First-principles data

[RPBE//rev-vdW-DF2] formation of Al(N(CH₃)₂)(Cp)* and N(CH₃)₂* from Al(N(CH₃)₂)2(Cp)* on RhAl(110) terminated by both Al and Rh atoms (remark: this method puts whole depositions too far uphill): reaction energy at infinite separation of the adsorbed species = -0.57 eV
[r2SCAN+rVV10//rev-vdW-DF2] the reaction IrO(CH2CHCHCH2)* → IrO* + CH2CHCHCH2* on Ir(111) (remark: this method puts whole depositions too far uphill): reaction energy at infinite separation of the adsorbed species = -0.51 eV
[r2SCAN+rVV10] otherwise H-passivated Si(001)-2×1 surface with non-rebonded SB steps, reaction GeH3* + H* → GeH2* + H2(g) (elimination from an adsorbed fragment; the group's H leaves with the other site's H) at two neighbouring atoms of a step's edge (Si-GeH3 and Si-H), 4.73 nm² cell (remark: not checked against measurements; other bonds change too; the path's product lies well above the lowest): reaction energy ΔEr to the isolated products = 2.19 eV, reaction energy to the adsorbed products, before desorption = 2.15 eV, product desorption energy = 0.04 eV
[RPBE//rev-vdW-DF2] CH₂C(C)CHC(ads) → CH₂CCHC(ads) + C(ads) on Ru(0001) (remark: not checked against measurements): reaction energy at infinite separation of the adsorbed species = 0.19 eV
[r2SCAN+rVV10//rev-vdW-DF2] bond scission in CCHC* yielding CCC* + H* on Si-terminated TiSi(210) (axes chosen so that b < c < a) (remark: not checked against measurements): reaction energy at infinite separation of the adsorbed species = 0.58 eV
[r2SCAN+rVV10] amorphous HfO₂ surface bearing 6.7 OH groups per nm², reaction O-H* + SiMe2(tBu)(NMe2) → O-SiMe2(tBu)* + HNMe2 (SiMe2(tBu)(NMe2) = (tert-butyl)(dimethylamino)dimethylsilane), 1.19 nm² cell (remark: not checked against measurements; one patch of a glass that a learned potential made): final-state energy with products adsorbed, relative to reactants at infinite separation = -1.39 eV, energy of the separated products relative to the separated reactants = -1.01 eV, by-product desorption energy = 0.38 eV
[RPBE//rev-vdW-DF2] MoO₂I* dissociation to MoOI* + O* at the (321) surface of molybdenum (remark: this method puts whole depositions too far uphill): reaction energy at infinite separation of the adsorbed species = -1.00 eV
[r2SCAN+rVV10//rev-vdW-DF2] the reaction AlCl3F* → AlCl2F* + Cl* on Al-terminated Al3Ta(110) (remark: this method puts whole depositions too far uphill): reaction energy at infinite separation of the adsorbed species = -0.09 eV
[HSE06-D3(BJ)//r2SCAN+rVV10] AlN(0001), with three F for every four top Al atoms, etch step *AlF + *N + HF(g) + H2O(g) → *AlF-F + *N-H + H2O(g) (HF splitting its H-F bond over AlF and N, with H2O as the proton's relay), at a site with one N that starts bonded to Al at 1.91, Al at 1.93, Al at 1.94 and Al at 1.95 Å, 1.00 nm² cell (remark: not checked against measurements; other bonds change too; the polar slab has an unscreened field; the product isn't quite the equation's): energy of the separated products relative to the separated reactants = -0.35 eV, adsorbed product complex energy with respect to the isolated reactants = -2.87 eV
[optB88-vdW//r2SCAN+rVV10] amorphous SiO₂ surface bearing 4.1 OH groups per nm², reaction [C5H13O2Si]* + Ru(chd)(CO)3 → [C5H13O2Si]Ru(chd)(CO)2* + CO (Ru(chd)(CO)3 = tricarbonyl(1,3-cyclohexadiene)ruthenium) at a full inhibitor layer of trimethoxy(propyl)silane (bound by Si(nPr)(OMe)3 + H* → SiC5H13O2* + CH4O; 2.8 per nm²), less one molecule per cell,, 1.45 nm² cell (remark: not checked against measurements; one patch of a glass that a learned potential made; the separated products may be too high; the slab has a lower form): energy of the separated products relative to the separated reactants = 0.74 eV
[r2SCAN+rVV10//rev-vdW-DF2] Ni(CH₃N(CH₃)CH₂C(CH₃)O)* → Ni* + CH₃N(CH₃)CH₂C(CH₃)O* on Ni(111) (remark: this method puts whole depositions too far uphill): reaction energy at infinite separation of the adsorbed species = 0.16 eV
[RPBE//rev-vdW-DF2] Ti(CH₃C(CH₂)CH₃)Br₃* → TiBr₃* + CH₃C(CH₂)CH₃* on the Al-terminated γ-TiAl(110) surface (remark: this method puts whole depositions too far uphill; may include the slab's own magnetism): reaction energy at infinite separation of the adsorbed species = -0.63 eV
[r2SCAN+rVV10//rev-vdW-DF2] the reaction Ti(NH)I* → TiNI* + H* on N/Ti-terminated TiN(100) (remark: this method puts whole depositions too far uphill): reaction energy at infinite separation of the adsorbed species = 0.76 eV
[optB88-vdW//r2SCAN+rVV10] amorphous Al₂O₃ surface bearing 7.2 OH groups per nm², reaction MoCl5 → MoCl5* (between the inhibitors) at a full inhibitor layer of bis(dimethylamino)dimethylsilane (bound by SiMe2(NMe2)2 + H* → SiC4H12N* + C2H7N; 1.8 per nm²), 1.11 nm² cell (remark: not checked against measurements; one patch of a glass that a learned potential made; the slab has a lower form): final-state energy with products adsorbed, relative to reactants at infinite separation = -1.77 eV
[rev-vdW-DF2] *CHNH₂ → *CNH₂ + *H on NbSi₂(101̄2) (Si-terminated) (remark: not checked against measurements; the surface itself rearranges): reaction energy at infinite separation of the adsorbed species = -0.06 eV
[rev-vdW-DF2] the reaction CH2* → CH* + H* on N-terminated ε-TaN(10-11) (remark: not checked against measurements): reaction energy at infinite separation of the adsorbed species = -0.75 eV